Computed values

initially bare Si(100), with buckled dimers (p(2×2)), after adding 13.5 F per nm², one impact of a neutral 75 eV Ar atom, incident along the normal, aimed at a point 0.1 Å from the middle of the widest gap between the top atoms, on a line that passes 1.44 Å from F 0.5 Å below the top and 0.89 Å from Si 3.5 Å below the top, slab at 0 K by r2SCAN+rVV10 on r2SCAN geometries (remark: not checked against measurements; the slab is thin for this impact; one trajectory, not a mean) → irreversible energy change: relaxed slab with the Ar and all ejecta at rest, over the untouched slab and the free projectile 10.91 eV